{"formula": "Ba2CaO3", "sg": "C2/c", "case": "+1.2% shear strain between [001] and [010]", "xc": "r²SCAN", "static dielectric constant ε0": 22.4}